formula & case & functional & remark & E_TS relative to the gas-phase reactant [eV] \\
\hline
HCOOH* → COOH* + H* step on an Ru(0001) slab with 3.1 Me-amd per nm² already adsorbed & 1.59 nm² cell, Me-amd: N,N'-dimethylacetamidinate & r2SCAN+rVV10//rev-vdW-DF2 & the same calculation in rev-vdW-DF2 missed its lab check on clean surfaces' barriers; any barrier to entering the layer is left out & -0.44 \\